Calculated properties

formula & symmetry & case & method & remark & work function Φ [eV] \\
\hline
VRhAs & - & (100) slab, about 12 Å thick, with P for the outermost As & r2SCAN meta-GGA & doubtful & 3.77 \\
MnPd$_{2}$Sn & #225 & (110)-oriented surface, 8.9 Å film & r2SCAN+rVV10 & - & 4.48 \\
Sc$_{5}$C & #166 & (11$\bar{2}$0)-oriented surface, 9.8 Å film & HSE06 hybrid DFT & - & 3.07 \\
MgYPt$_{2}$ & #123 & (110)-oriented surface, 9.8 Å film & r2SCAN meta-GGA & - & 3.64 \\
Y$_{2}$Pt$_{2}$Sn & #127 & (100)-oriented surface, 7.6 Å film & r2SCAN meta-GGA & - & 3.40 \\
NiAuSn$_{4}$ & #14 & (001)-oriented surface, 13.2 Å film & DFT-LDA & - & 4.46 \\
RuPtNi2 & P4/mmm & (110) surface, 5.6 Å film & DFT-LDA & - & 5.45 \\
TiAuAl & #107 & (110)-oriented surface, 10.4 Å film & HSE06 hybrid DFT & - & 4.33 \\